DFT results

- Ba3Y2O6 (1 0 1) surface (space group I4/mmm), 12.8 Å film: r²SCAN surface energy per unit area 0.66 J/m2
- SrRhGe3 (1 0 0) surface (space group I4mm), 8.8 Å film: r²SCAN surface energy per unit area 0.92 J/m2
- YHfPt4Ga2 (11-20) surface (space group P-6m2), 10.7 Å film: PBEsol surface energy per unit area 1.69 J/m2
- BaPbF6 (space group R-3), (11-20) surface, 11.1 Å film: mBEEF (remark: doubtful: it includes the strain energy of another functional's geometry) surface energy per unit area 0.24 J/m2
- Fr2Tl3I5 (space group C2/m), (010) surface, 7.6 Å film: r²SCAN surface energy per unit area 0.15 J/m2
- Cd3Hg2S4Se (space group I-4m2), (100) surface, 6.3 Å film: PET-MAD-S 1.6+D3(BJ) (machine-learned potential) surface energy per unit area 0.51 J/m2
- BaScAuS3 (0 1 0) surface (space group P21/m), 3.9 Å film: MACE-MPA-0 (machine-learned potential) surface energy per unit area 0.32 J/m2
- Ba2N (space group R-3m), (11-20) surface, 5.9 Å film: PBEsol surface energy per unit area 0.40 J/m2